{"compound": "Hf7ZrC8", "space_group": "P4/mmm", "method": "DFT (PBE)", "energy of formation [eV/atom]": -1.00}
{"compound": "MgSSeZn (11-20) surface", "space_group": "P3m1", "system": "4.0 Å thin film", "method": "DFT (PBE)", "ionization energy [eV]": 6.37}